{"formula": "Nb2NiSi2", "sg": "Immm", "xc": "SCAN", "enthalpy of formation [eV per atom]": -0.74}
{"formula": "TlAsSe2", "sg": "R3m", "xc": "vdW-DF3-opt1", "enthalpy of formation [eV per atom]": -0.23}
{"formula": "Al3NP2", "sg": "P63mc", "case": "at 2.5 GPa", "xc": "rMGGAC", "computed direct gap E_g,dir [eV]": 1.066}
{"formula": "RuPdSi", "sg": "F-43m", "xc": "DFT-LDA", "compression modulus [GPa]": 226}
{"formula": "Nb5Mo3", "sg": "P4/mmm", "xc": "HSE12s", "compression modulus [GPa]": 220}
{"formula": "NiBiTe", "sg": "P3m1", "xc": "r2SCAN+rVV10", "cell parameter a [Å]": 3.912, "c lattice constant [Å]": 5.337, "density ρ [g/cc]": 9.278, "mean nearest-neighbor separation [Å]": 2.576, "mean bond length at the Bi site for 3-fold coordination [Å]": 2.663}
{"formula": "Sc6CuP2", "sg": "P-62m", "xc": "HSE06 hybrid DFT", "volume [A^3/atom]": 19.3}
{"formula": "NaTlTeSe4", "sg": "Cm", "xc": "DFT (PBEsol)", "enthalpy of formation [eV per atom]": -0.32}